one S atom on free-standing monolayer 1H-WS2 with one S vacancy in the upper face, at the transition state for permeation / r²SCAN+rVV10 (remark: bonds of the sheet break open; the guest pulls one of the sheet's atoms from its place; changing places with one of the sheet's atoms may be far easier) / theoretical Γ-point band gap (80-atom sheet supercell): 0.60 eV
single H₂O molecule + free-standing monolayer h-BN with a 4-atom pore (an N and its three first neighbours missing) and 6 rim atoms each terminated by one H, bound by physisorption / r²SCAN+rVV10 / theoretical Γ-point band gap (74-atom sheet supercell): 4.83 eV
one N atom on free-standing monolayer h-BN with a 21.8° tilt boundary of pentagons and heptagons, with B-B bonds, the relaxed defect's two sides differ, and one is called the upper, where it lands from above / r²SCAN+rVV10 (remark: the gap may be that of the cell's other boundary) / theoretical Γ-point band gap (96-atom sheet supercell): 1.61 eV
one C atom on free-standing monolayer h-BN with a divacancy, at the transition state for permeation / HSE06-D3(BJ) on r²SCAN+rVV10 geometries (remark: the top is a crossing of two spin states, not a saddle) / theoretical Γ-point band gap (70-atom sheet supercell): 1.70 eV
one HF molecule on free-standing monolayer 1H-MoS2 with two S vacancies, one in each face and as close as they can be, in its physisorption well / HSE06-D3(BJ) on r²SCAN+rVV10 geometries (remark: the molecule can also react with the sheet) / theoretical Γ-point band gap (79-atom sheet supercell): 1.66 eV
one He atom on free-standing monolayer 1H-WS2 with a vacancy of one W and three of its S neighbours (cut from the upper face), in its physisorption well on the way out below / HSE06-D3(BJ) on r²SCAN+rVV10 geometries (remark: the defect has reconstructed, with an atom moved to another site) / theoretical Γ-point band gap (77-atom sheet supercell): 1.38 eV